First-principles data

## Y₁₂Ni₆Ga (Im3̄, #204)
r2SCAN results
site moments (Ni): 0.07 μB

## CsPbBiTe₃ (P2₁/m, #11)
r2SCAN+rVV10 results
volume: 40.6 Å³ per atom

## MnFeAl₂ (P4/mmm, #123)
r2SCAN results
electrons per atom (filled shells, Mn 3d): 5.8
band centre from the Fermi level (filled shells, Mn 3d): -2.51 eV
electrons per atom (filled shells, Fe 3d): 6.8
band centre from the Fermi level (filled shells, Fe 3d): -2.48 eV
electrons per atom (filled shells, Al 3p): 2.5
band centre from the Fermi level (filled shells, Al 3p): -3.86 eV

## Sr3CaPa2P6 (C2/m)
r2SCAN+rVV10 results
mean electron mass: 0.70 electron masses

## Nb₅Ga (Cmmm, #65)
r2SCAN results
resistivity times mean free path along worst axis: 15.1 ×10⁻¹⁶ Ω m²

## CrGeVO₆ (P4₂nm, #102)
r2SCAN+U results
net moment: 0.00 μB per atom

## Ca₆RhGa₂ (P6̄2m, #189)
r2SCAN results
colour CIELAB (L*): 84
colour CIELAB (a*): -2
colour CIELAB (b*): 11
colour CIELAB (C*): 11

## Cs₆GaSb₃ (P2₁/m, #11)
r2SCAN+rVV10 results
shear modulus: 9.1 GPa
Young's modulus: 22.8 GPa
Poisson ratio: 0.25
density: 4.73 g/cm³
hydrostatic bulk modulus: 14.9 GPa
universal anisotropy index: 0.22

## Zr₃Cu₄Ga₂ (C2/m, #12)
r2SCAN results
interband ε2 (0.5 eV): 73
interband ε2 (0.75 eV): 48
interband ε2 (1 eV): 38
interband ε2 (1.25 eV): 26
interband ε2 (1.5 eV): 22
interband ε2 (2 eV): 15

## CsBa(CO₃)F (P6̄m2, #187)
r2SCAN shifted to the HSE06 gap results
onset of direct absorption at 1 per μm: 7.07 eV
calculated onset above band gap: 1.17 eV
onset of direct absorption at 10 per μm: 8.15 eV
direct absorption at 589 nm: 0.00 per μm
efficiency of an ideal solar cell 0.5 μm thick by direct absorption: 0.0 %

## CsRb₂UCl₆ (P2₁/c, #14)
r2SCAN+U results
nearest neighbours (U–Cl): 2.76 Å
nearest neighbours (Rb–Cl): 3.29 Å
nearest neighbours (Cs–Cl): 3.33 Å

## Tl3RhO3 (P21/m)
r2SCAN+rVV10 results
electrons per atom (filled shells, Tl 6s): 1.5
band centre from the Fermi level (filled shells, Tl 6s): -5.06 eV
electrons per atom (filled shells, Tl 6p): 0.9
band centre from the Fermi level (filled shells, Tl 6p): -4.43 eV
electrons per atom (filled shells, Rh 4d): 7.3
band centre from the Fermi level (filled shells, Rh 4d): -2.47 eV

## Nb3Rh2Pd (P4/mmm)
r2SCAN results
absorption of a small sphere in water (400 to 700 nm): 12 μm²/μm³
absorption of a small sphere in water (700 to 1350 nm): 4.1 μm²/μm³

## RbSb (P2₁2₁2₁, #19), 121Sb Mössbauer resonance
r2SCAN+rVV10 results
mean isomer shift against InSb: -0.46 mm/s

## LiPd₅Tl₂ (I4/mmm, #139)
r2SCAN results
mean Bader basin volume (Li): 3.4 Å³
mean Bader basin volume (Pd): 18.0 Å³
mean Bader basin volume (Tl): 19.1 Å³

## Li₂TlInCl₆ (R3̄, #148)
r2SCAN+rVV10 results
electron mass (in the ab plane): 0.93 m_e
electron mass (along c): 0.54 m_e

## Sc₆CoGa₂ (P6̄2m, #189)
r2SCAN results
mean Bader charge (Sc): 1.26 e
mean Bader charge (Co): -3.08 e
mean Bader charge (Ga): -2.25 e

## Ca3Ga2 (C2/c)
r2SCAN results
field gradient Vzz (Ga): -4.49 ×10²¹ V/m²
field gradient's asymmetry (Ga): 0.89
quadrupole coupling size (Ga): 18.6 MHz
highest NQR line (Ga): 10.5 MHz

## Y₂Pd₆Ge (P3̄m1, #164)
r2SCAN results
mean interband ε2 from 800 to 2500 nm: 28

## BaBiSe₃ (C2/m, #12)
r2SCAN+rVV10 results
remark: elastically unstable
density: 5.76 g/cm³

## BaAu₆Sn₄ (P6̄, #174)
r2SCAN results
states at Fermi level with spin-orbit coupling: 0.32 per eV per atom

## TlInThCl₆ (P3̄1c, #163)
r2SCAN+rVV10 shifted to the HSE06 gap results
refractive index at long wavelengths: 1.84
electronic permittivity: 3.38
refractive index at 589 nm: 1.89
birefringence at long wavelengths: 0.071
birefringence at 589 nm: 0.079
Abbe number: 25

## ScRhAl2 (Cmcm)
r2SCAN results
width of hyperbolic range: 0.00 eV
mean interband ε2 from 800 to 2500 nm: 34

## Sr₂ScUS₆ (P2₁/c, #14)
r2SCAN results
energy above hull: 0.0 meV/atom
cohesive energy: 5.21 eV/atom
density: 4.39 g/cm³
formation energy with spin-orbit coupling: -2.136 eV/atom